Computed values

Crystal & Symmetry & System & Method & Remark & Result \\
\hline
amorphous phase of InGaZnO$_{4}$ & - & reaction Zn-O + HBr → Zn-Br + H-O of one molecule with one Zn-O bond, at one 1.97 Å bond picked for a low product, with the attacked Zn bonded to 4 O, and the leaving O to 2 Zn and 2 In at angles of 84°, 113° and 166° to the bond & PBE0-D3(BJ) on r2SCAN+rVV10 geometries & a learned potential made the glass; the molecule falls apart with no barrier; the attacked bond doesn't fully break & calculated band gap E$_{g}$ of the simulation cell (Γ point, product) 3.12 eV \\
zero-bias MIM junction of FE Hf$_{0.5}$Zr$_{0.5}$O$_{2}$(001) (Pca2_1) with W(110) on both sides & - & 8 cation planes thick, ordered alloy, bcc W strained to fit the film, abrupt single-domain model, polarization counted from cubic fluorite, with 1 O added for each outermost cation at its top interface, at the top electrode & TASK on r2SCAN+rVV10 geometries & the same calculation in r2SCAN+rVV10 missed its lab check; includes any change in the interface's bonding & change in electron Schottky barrier height on polarization reversal (P away from minus toward the electrode) 0.73 eV \\
aqueous conversion of [Zr(C2H3O2)2(H2O)4]²⁺ (dodecahedral, singlet, ligand bound by 4 carboxyl O) to [Zr(C2H3O2)2(H2O)6]²⁺ (square antiprismatic, singlet, ligand bound by 2 carboxyl O) & - & balanced by liquid water; ligand, in any protonation state: acetate & ωB97M-V/SMD//B3LYP-D4 with 12 explicit outer waters and a learned potential's vibrations & not checked against measurements; unsure by about 10 kJ/mol & change in standard Gibbs free energy at 25 °C 13.0 kJ/mol \\
rhombohedral BaTiO3 & R3m & P on O's site & DD-RSH-CAM & this charge state isn't settled & d$_{min}$(P–Ti), q = -1 2.24 Å; P off-site displacement, q = -1 0.07 Å \\
the gas-phase dissociative ionization e⁻ + CuCl(thf) → CuCl⁺ + THF + 2 e⁻ & - & thf: tetrahydrofuran & CCSD(T)//ωB97X-D3(BJ) & not checked against measurements & thermochemical threshold at 0 K 11.82 eV \\
aqueous Ge–Si oxidation reaction between H$_{2}$O$_{2}$ and the Ge(SiH$_{3}$)(OH)$_{2}$–SiH$_{3}$ molecular cluster model of SiGe & - & 6 more waters included explicitly, 1 mol dm⁻³ etchant, oxidation proceeds stepwise & r2SCAN-D4/SMD//B3LYP-D4 & this method missed its lab check; the change with temperature is unreliable; ωB97M-V's barriers for Ge and SiGe are far above those from measured etch rates & log10 k (Eyring, per bond, k in s⁻¹, 80 °C, 1 M etchant) 1.5 \\
GaN & - & H$_\text{i}$–Mn$_\text{Ga}$ center, charge +1, spin 2, about Cs symmetry, nucleus: Ga with 4 N at 1.93 to 1.95 Å, 3.32 Å from the atom with the most spin, mean of 2 alike & DD-PBE0 on HSE06 geometries & - & C$_{Q}$(⁶⁹Ga) -5.60 MHz; net unpaired spin inside the atomic Voronoi polyhedron 0.011 electrons \\
an N vacancy near the interface of HfO2 on GaN(0001) & - & 0.9 Å into the GaN from interface 2, the N face, (000-1), of GaN against HfO2, total charge +2, reaction: H in the N vacancy → the vacancy + H on a nearby anion & DFT-r2SCAN & one path at one site in one model; not checked against measurements & forward activation energy 1.98 eV \\
[Ni(NH$_{3}$)$_{5}$(H$_{2}$O)]³⁺(aq) & - & octahedral structure, 2S + 1 = 2 & ωB97M-V/SMD//B3LYP-D4 with no outer waters & - & IAO net charge q(Ni) 1.45 e; average intrinsic atomic orbital (IAO) charge per ammonia ligand 0.29 e; net charge on the water ligand from IAO population analysis 0.09 e; max q$_{IAO}$(H) 0.433 e; integrated spin density on Ni 0.86 \\
surface reaction CH$_{3}$CH$_{2}$OH_ads → CH$_{3}$CH$_{2}$O_ads + H_ads on Ir(111) with 7.8 × 10¹⁴ cm⁻² of preadsorbed CO & - & periodic surface cell of 1.03 square nanometres & harmonic transition-state theory on RPBE//rev-vdW-DF2 & the layer rearranges into a higher form than its reference, and a lower one may exist; the reactant is unbound in this method, so this means little & log10 of the forward rate coefficient in s⁻¹ at 200 °C 4.5; log10 of the forward rate coefficient in s⁻¹ at 300 °C 5.9; log10 of the forward rate coefficient in s⁻¹ at 400 °C 6.9 \\
hydroxylated (001) face of monoclinic-phase HfO$_{2}$ bearing 7.6 bridging OH groups per square nanometer & - & Cl atom (bonded to Hf, and to Hf of the surface) of intact adsorbed HfCl4, adsorbate coverage of 0.95 per nm² & r2SCAN+rVV10 & partly dissociated, with a bond stretched by over 18% & Cl-Hf bond distance 2.73 Å; Cl–Hf bond length to the surface 2.62 Å; height z (z = 0 at the top heavy atom of the adsorbate-free surface) 1.4 Å \\
bare AlN (10$\bar{1}$0) substrate & - & C atom (bonded to O and Mo, and to N of the surface; C-O 1.29 Å, C-Mo 2.20 Å, C-surface N 1.44 Å) of intact adsorbed Mo(CO)6, adsorbate coverage of 1.08 per nm² & r2SCAN+rVV10 & a bond of the surface opens & height z (z = 0 at the top heavy atom of the adsorbate-free surface) 1.4 Å \\
tetragonal SrTiO$_{3}$(001) (SrO termination), clean at the outset, carrying 7.4 adsorbed HCl per nm² & - & in-plane supercell area: 1.21 nm2 & r2SCAN+rVV10 & a rebuilt layer, which a real surface needn't reach & change in vacuum level on surface modification, aligned to the potential in the slab interior 2.91 eV \\
Os & P63/mmc & Se on Os's site at the I2 stacking fault on (0001) & DFT-r2SCAN & - & Bader charge on Se at the site closest to the fault plane -0.18 e; distance between selenium and its closest atom, for Se on the site nearest the fault plane 2.631 Å; net atomic charge of Se from Bader analysis, far from the fault -0.11 e; shortest bond length of Se in the bulk-like region away from the fault 2.60 Å; relaxation volume far from the fault 3.3 Å^3 \\
gas-phase dissociative ionization e⁻ + MnCp(CO)2(N2) → MnCp(CO)2⁺ + N2 + 2 e⁻ & - & - & r2SCAN-D4//ωB97X-D3(BJ) & a ground state's spin is unsure & thermochemical threshold at 0 K 8.40 eV \\
a free-standing (011) film of 12 cation layers cut from polar orthorhombic (Pca21) ZrO2 & - & polar axis c, bare & r2SCAN+rVV10 & this method missed its lab check; it may have no barrier to the lower form; only metastable & cation interlayer relaxation Δd_1,2 vs. bulk (counted from the P+ surface) -6.1 %; cation interlayer relaxation Δd_2,3 vs. bulk (counted from the P+ surface) 10.6 %; cation interlayer relaxation Δd_3,4 vs. bulk (counted from the P+ surface) -14.9 %; cation interlayer relaxation Δd_4,5 vs. bulk (counted from the P+ surface) 8.1 %; cation interlayer relaxation Δd_5,6 vs. bulk (counted from the P+ surface) -2.2 %; cation interlayer relaxation Δd_6,7 vs. bulk (counted from the P+ surface) 2.9 % \\